DFT results

According to r2SCAN molecular dynamics, the recoil ejection of CuO from the surface of copper (111) (clean starting surface, added oxygen coverage 9.1 nm⁻²) (outward-normal kick to the whole CuO group incl. shared ligands, 6 Cu-Cu, 1 Cu-O and 2 O-Cu bonds to the surface, Cu 0.75 Å below the highest atom, 0.66 nm² cell, 0 K, single trajectory at 11.09 eV recoil) (remark: may be off, as the trajectory didn't conserve energy well) has a Δz of CuO at 106.34 fs of 3.55 Å and a Δz of CuO at 128.87 fs of 4.00 Å.